Computed values

Σ3 (112)[1-10] symmetric tilt grain-boundary diffusion of the substitutional Nb–vacancy pair, vacancy on Al sites, in CsCl-type IrAl
functional: RPBE
remark: not checked against measurements
[11-1] migration barrier: 3.62 eV